{"compound": "Zn at the Σ7 symmetric tilt GB with (321) boundary plane and [-111] rotation axis in fcc Cu", "system": "substituting for Cu 1.8 Å from the boundary plane, one solute atom per 0.96 nm²", "method": "r2SCAN meta-GGA", "remark": "this method missed its lab check", "segregation energy from a substitutional site in bulk Cu (negative if bound) [eV]": -0.07}